Computed values

CaHgCd2Se4 (I-42m), (001)-oriented surface
functional: r²SCAN+rVV10
remark: perhaps lowered by a distortion
surface energy γ: 0.42 J/m2

CaNiIn2 (Cmcm)
functional: r²SCAN+rVV10
shear modulus μ: 36 GPa
E: 92 GPa

YGaN2 (Pmc21)
functional: r²SCAN
atomic volume: 14.4 A^3/atom

Li3CdIn (R3m)
functional: GGA-PBEsol
incompressibility: 34 GPa

AgZnInTe3 (C2221), (100)-oriented surface
functional: r²SCAN+rVV10
surface energy γ: 0.45 J/m2

LaPt2B2C (lanthanum platinum borocarbide) (I4/mmm)
functional: linear response in r²SCAN
r2SCAN electron-phonon coupling strength: 0.85

Ba2Zn2Sb2O (P63/mmc)
functional: r²SCAN
incompressibility: 50 GPa

tetragonal SiS2 (I-42d)
functional: AMSET without the carriers' screening of phonons (r²SCAN's bands fitted to HSE06's, with spin-orbit coupling)
ratio of POP to total scattering rate for electrons in the pristine crystal at T = 600 K: 96 %
best-to-worst-axis S²σ ratio at 600 K from AMSET, at the electron concentration that maximizes the best-axis S²σ: 1.7
peak n-type thermoelectric power factor S²σ at 600 K along the most favorable axis, from AMSET: 19.4 μW/(cm K²)
electrical conductivity at an electron concentration of 10¹⁹ cm⁻³ and 600 K (AMSET): 30 S/cm
AMSET-calculated mobility at 600 K for an electron concentration of 10¹⁹ cm⁻³: 19 cm² V⁻¹ s⁻¹

Ta4W (I4/m), (301)-oriented surface
functional: r²SCAN+rVV10
work function Φ: 4.11 eV

Mn5ZnGa4 (P4/mmm)
functional: r²SCAN
incompressibility: 92 GPa

Ba2Nb2O7 (P-1), gap: G0W0, wavelength: 800, thickness: 500
functional: r²SCAN with independent particles and G0W0's gap, where absorption reaches 1 per μm
remark: by direct transitions alone, 0.05 eV above the indirect gap
absorption onset (α = 1 μm⁻¹): 6.98 eV

Pb3Cu6ZnFe2S12 (I-4)
functional: r²SCAN
ρ: 5.23 g/cm3
energy above the lowest-energy combination of other phases: 97 meV per atom
atomization energy per atom: 3.67 eV/atom
DOS at E_F: 0.29 per eV per atom

BiInS3 (Pnma), temperature: 300
functional: Boltzmann equation in r²SCAN+rVV10
κ_l,avg (300 K, phonon BTE, r2SCAN): 1.52 W/(m K)
lattice thermal conductivity along the least conductive direction at 300 K (BTE, r2SCAN): 0.92 W/(m K)
κ_L anisotropy (max/min) at 300 K from the r²SCAN phonon BTE: 2.70
mean phonon Γ/ω at 300 K (r2SCAN BTE): 3.69 %
Wigner coherence term as a fraction of the total lattice thermal conductivity at 300 K (r2SCAN, Boltzmann transport): 15.04 %

Ti3Tc2Sn (P4/mmm)
functional: r²SCAN, from the optical spectrum
free-carrier plasma energy: 2.43 eV

Sr4Nb3O10 (Pbca)
functional: r²SCAN
shear modulus μ: 67 GPa
E: 176 GPa

Hg2In2Te (R-3m)
functional: r²SCAN+rVV10
calculated energy gap: 0.00 eV